{"formula": "ferroelectric orthorhombic hafnium(IV) oxide", "case": "Hf-site Al adjacent to Hf-site Ta", "xc": "PBE0", "remark": "some electrons of Al_Hf–Ta_Hf(-3) may be the host's own", "binding energy Eb (Al_Hf^-1 + Ta_Hf^-2 ⇌ (Al_Hf-Ta_Hf)^-3, positive = bound) [eV]": -0.05}